Simulation summary

ωB97M-V/SMD//B3LYP-D4 with no outer waters run on ligand substitution [Mg(H2O)6]²⁺ + H3SiO4⁻ ⇄ [Mg(H3SiO4)(H2O)5]⁺ + H2O in aqueous medium, ligand, in any protonation state: silicate (remark: this method missed its lab check; the method's mean absolute error on like measurements is 8.1 log units) finished: log10 of the binding constant at 25 °C = 7.8, standard Gibbs energy of reaction at 25 °C = -44.6 kJ/mol
ωB97M-V/SMD//B3LYP-D4 with 12 explicit outer waters run on aqueous equilibrium [Au(H2O)2]⁺ + SO4²⁻ ⇌ [Au(SO4)(H2O)]⁻ + H2O, ligand, in any protonation state: sulfate (remark: this method missed its lab check; the method's mean absolute error on like measurements is 1.8 log units) finished: log10 of the binding constant at 25 °C = 3.9, standard Gibbs energy of reaction at 25 °C = -22.5 kJ/mol